Calculated properties

Compound  Space group  System  Method  Remark  Result  experiment
VNbSe4  P-6m2  substitutional Mo on the Nb site, on 1 of 4 sublattice sites  PBE+D3(BJ)  -  lattice constant a 3.356 Å; lattice constant c 12.01 Å; mean distance from the doped site to its 6 nearest neighbours 2.540 Å; change in volume per atom -0.669 %  -
GeBi2Te4  R-3m  -  DFT-PBEsol  doubtful: it includes the strain energy of another functional's geometry  formation energy -0.18 eV per atom  formation enthalpy -149.8 kJ/mol (298 K, EMF)
Mg3Tm  Pm-3m  -  DFT-r2SCAN  -  net magnetic moment 0.39 μB per atom  -
SnGe2SiO8  C2  Bi substituting for Ge, 1 in 4  DFT-PBE  -  net spin moment of the cell 1 μB; largest spin moment on one atom 0.287 μB  -
orthorhombic nickel germanide  -  (100) face, t_film = 8.1 Å  PET-OMat-S (machine-learned potential)  -  surface energy 1.63 J/m²  -
CdZn2Se3  P3m1  In substituting for Cd (site 2 of 2), 1 in 6  DFT (LDA)  doubtful  net spin moment of the cell 0.333 μB; largest spin moment on one atom 0.121 μB  -
bcc iron  -  (111) face, t_film = 9.7 Å  MACE-MPA-0 (machine-learned potential)  -  surface energy 2.70 J/m²  Fe (bcc, Im-3m): mean surface energy 2.1 J/m²
ordered W0.5Mo0.5Se2  Pmma  isolated sheet, 1L  DFT (LDA)  -  ionization potential 5.46 eV  -
AgIn  P-6m2  (11-20) face, t_film = 7.9 Å  DFT-PBEsol  -  surface energy 0.55 J/m²  -
sinoite (disilicon dinitride oxide)  -  (010) face, t_film = 8.3 Å  DFT-PBEsol  -  electron affinity 3.57 eV  -
tetragonal WSi2  I4/mmm  (100) surface, 8.1 Å film  WC  -  density of states within about 0.2 eV of the Fermi level 0.574 states/eV per atom  -
WMoS4  Pm  sheet, 1 layer  r2SCAN+rVV10  -  ionization potential 6.01 eV  -
SnSiO4  Cmmm  (010) surface, 13.0 Å film  DFT-PBE  -  surface energy 1.05 J/m²  -
Rh3Co7  P3m1  -  DFT-PBEsol  -  density of states within about 0.4 eV of the Fermi level 1.167 states/eV per atom; spin polarisation near the Fermi level -21.34 %; largest spin moment on one atom 1.744 μB  -
Li2Pd4ZnSn  R-3m  -  DFT-r2SCAN  -  density of states within about 0.4 eV of the Fermi level 0.356 states/eV per atom  -
Zr2CSn MAX phase  P63/mmc  -  DFT-PBEsol  -  density of states within about 0.4 eV of the Fermi level 0.382 states/eV per atom  -
L12 MnNi3  Pm-3m  -  DFT (LDA)  -  density of states within about 0.2 eV of the Fermi level 1.289 states/eV per atom; mean Fermi velocity 1.983 10⁵ m/s; spin polarisation near the Fermi level 20.36 %; largest spin moment on one atom 2.797 μB  ordered moment 3.18 μB (powder, for Mn, ordered, W = 0.905, neutron diffraction)
barium manganese arsenide (BaMn2As2)  I4/mmm  (101) face, t_film = 3.7 Å  DFT-PBE  not the ground state  surface energy 0.83 J/m²  -
ordered SnS0.5Se0.5  Pmn2_1  (100) face, t_film = 8.2 Å  SCAN  -  ionization potential 5.26 eV  -
Li2AgAl  F-43m  (110) surface, 4.4 Å film  MACE-MPA-0 (machine-learned potential)  -  surface energy 0.75 J/m²  -
Hf4CN3  Cmmm  -  DFT-PBE  -  volume 11.9 Å³ per atom  -
TaNbRu2  P4/mmm  Zr substituting for Ta, 1 in 8  DFT-PBEsol  -  density of states within about 0.4 eV of the Fermi level 0.862 states/eV per atom  -
Ag3Zn  Pm-3m  (111) face, t_film = 4.6 Å  DFT-PBEsol  doubtful  density of states within about 0.2 eV of the Fermi level 0.399 states/eV per atom  -
HfSnSi2O8  I-4m2  -  HSE06@PBE  -  computed widest gap near the Fermi level 4.401 eV; computed gap between filled and empty levels 4.401 eV  -